## intermetallic Ta3Al5 [P4/mmm, No. 123]
r²SCAN results
density of states within about 0.4 eV of the Fermi energy: 0.390 states/eV per atom